Calculated properties

4H-silicon carbide / PBEsol (remark: doubtful: it includes the strain energy of another functional's geometry) / energy relative to the P3m1 structure: -450.8 meV/atom